Calculated properties

HISS gives the (100) surface of SrMgIn3 (I-4m2) (9.3 Å film) a work function of 3.70 eV.

optPBE-vdW gives a (100) slab of tetragonal La2RuZn4 intermetallic (P4/nmm) (thickness t = 3.5 Å) a work function of 3.94 eV.

MS-PBEl gives a (10-10) slab of hexagonal LaRhGa intermetallic (P-62m) (thickness t = 12.3 Å) a work function of 2.41 eV.

SCAN+rVV10 gives the (0001) surface of CoNi2Al4 (R-3m) (19.4 Å film) a work function of 4.36 eV.

DFT-r2SCAN gives a (10-10) slab of rhombohedral SrAu3 intermetallic (R-3m) (thickness t = 12.1 Å) a work function of 3.75 eV.

DFT-PBEsol gives a (100) slab of tetragonal AuAl8 intermetallic (I4/mmm) (thickness t = 8.5 Å) a work function of 3.96 eV.

mBEEF predicts that the (001) surface of SrCuGe (P213) (12.9 Å film) has a work function of 3.32 eV.

HSE12s predicts that hexagonal FeGe (10-11) (thickness t = 4.8 Å) (remark: doubtful) has a work function of 4.98 eV.

DFT-PBEsol gives a (001) slab of monoclinic Pd3Au8 intermetallic (C2/m) (thickness t = 9.9 Å) a work function of 5.25 eV.

HSE12s gives triclinic Sc5SeS5 (010) (P-1) (thickness t = 5.5 Å) a work function of 3.25 eV.

DFT-r2SCAN gives a (110) slab of orthorhombic MoPt2 intermetallic (Immm) (thickness t = 9.0 Å) a work function of 5.28 eV.

HISS predicts that a (100) slab of tetragonal titanium gallium carbide (Ti3GaC) (P4/mbm) (thickness t = 8.7 Å) has a work function of 2.58 eV.

DFT-PBEsol gives a (11-20) slab of hexagonal LaAgPb intermetallic (P6_3mc) (thickness t = 7.3 Å) a work function of 3.81 eV.

DFT-HSE06 predicts that a (11-20)-oriented film of Pt2Al3 intermetallic (slab thickness of about 8 Å) has a work function of 4.88 eV.

DFT-r2SCAN predicts that the (100) surface of Ti4Nb2CN5 (C2/m) (9.1 Å film) has a work function of 3.08 eV.

DFT-HSE06 predicts that the (100) surface of YHf2Zr3N6 (C2/m) (6.9 Å film) has a work function of 2.20 eV.

optB88-vdW predicts that the (10-10) surface of Sc2SnN (P63/mmc) (14.1 Å film) has a work function of 3.42 eV.

r²SCAN+D3(BJ)-ATM predicts that a (110) slab of tetragonal AgCu9 intermetallic (P4/mmm) (thickness t = 7.3 Å) has a work function of 4.57 eV.

DFT-HSE06 predicts that a (111) slab of cubic CuSn2 intermetallic (Fm-3m) (thickness t = 7.4 Å) (remark: doubtful) has a work function of 4.18 eV.

DFT-PBEsol predicts that a (001) slab of tetragonal zirconium vanadium antimonide (ZrVSb) (I4/mmm) (thickness t = 14.3 Å) has a work function of 3.37 eV.

DFT (LDA) gives a neutral selenium vacancy (site 3 of 3) in a sheet of ordered Hf0.75Ti0.25S1.25Se0.75 (periodic cell with 36 atoms) a work function of 5.28 eV.

DFT-PBEsol predicts that a (100) slab of tetragonal lanthanum rhodium palladium phosphide (LaRhPdP2) (P4/nmm) (thickness t = 8.4 Å) has a work function of 4.09 eV.

r²SCAN+SOC gives a (100) slab of tetragonal TiAu4 intermetallic (I4/m) (thickness t = 12.9 Å) a work function of 5.08 eV.

DFT (LDA) gives the (100) surface of RuRh2Pt (I4/mmm) (7.6 Å film) a work function of 5.40 eV.

rev-vdW-DF2 gives the (100) surface of SrNiGe3 (I4mm) (8.7 Å film) a work function of 4.02 eV.

DFT-HSE06 predicts that a (001) slab of tetragonal CoPt intermetallic (I4_1/amd) (thickness t = 9.4 Å) has a work function of 4.86 eV.

DFT-HSE06 predicts that a (010) slab of monoclinic osmium bismuth selenide (OsBiSe) (P2_1/c) (thickness t = 9.6 Å) has a work function of 4.48 eV.

DFT-HSE06 predicts that a (001) slab of orthorhombic SrZn intermetallic (Pnma) (thickness t = 12.4 Å) has a work function of 2.70 eV.

DFT-PBEsol predicts that a (100) film of Mn2Pt5Zn (about 8 Å thick ({110} on the underlying cubic axes), with V for the outermost Mn) has a work function of 4.62 eV.

DFT-HSE06 gives a (010) slab of orthorhombic RuNi5 intermetallic (Pmmn) (thickness t = 15.0 Å) a work function of 4.43 eV.

r²SCAN+rVV10 predicts that the (0001) surface of Pd2AuSn4 (R-3m) (9.2 Å film) has a work function of 4.19 eV.

DFT-PBEsol predicts that the (10-10) surface of Pd2Cu7 (P-31m) (7.8 Å film) has a work function of 4.49 eV.